DFT results

Within r2SCAN, a (0 0 1) slab of tetragonal CdZnGe2Sb4 (space group I-4, tetragonal) is found to have a specific surface energy of 0.58 J/m^2.

Within r2SCAN, Cr3Si4 (space group I4/mmm) is found to have a magnetic moment of 0.00 μ_B/atom.

Within r2SCAN, a (1 0 0) slab of cubic Mg2Ge3O8 (space group P4332, cubic) is found to have a specific surface energy of 1.20 J/m^2.

Within r2SCAN, triclinic Sr4Sn11MoO16 (space group P1, triclinic) is found to have an E_f of -1.74 eV/atom.

Within PBEsol, tetragonal VAgAl (space group P4/nmm, tetragonal) is found to have a theoretical energy gap of 0.00 eV.

monoclinic Hf4Zr3B2N6 (space group C2/m, monoclinic) (ISPIN = 1) was studied in r2SCAN, where its cell volume per atom equals 13.1 A^3/atom.

A (1 1 0) slab of tetragonal CoAl5 (space group I4/mcm, tetragonal) (ISPIN = 1) was studied in r2SCAN, where its specific surface energy equals 1.28 J/m^2.

A (0 0 1) slab of CdSb-type zinc monoarsenide (against: GaAs) was studied in band alignment (HSE06, as a correction to r2SCAN+rVV10) (remark: about 0.4 eV less on a face of like energy), where its valence-band discontinuity ΔE_v seen by holes from GaAs (HSE06 hybrid functional) equals -0.47 eV and its HSE06 limiting barrier height for carriers from GaAs equals -0.47 eV.

Within r2SCAN, tetragonal tungsten bronze Ba3Nb5O15 is found to have a magnetic moment of 0.00 μ_B/atom.

A (1 0 0) slab of orthorhombic Mg2Pt3In (space group Cmmm, orthorhombic) was studied in r2SCAN, where its workfunction equals 4.30 eV.

Within r2SCAN+rVV10, tetragonal AuHg4I2 (space group I4/mmm, tetragonal) is found to have a magnetic moment of 0.00 μ_B/atom.

Y3CoAl3 (space group Imm2) was studied in r2SCAN, where its bulk elastic modulus equals 69 GPa.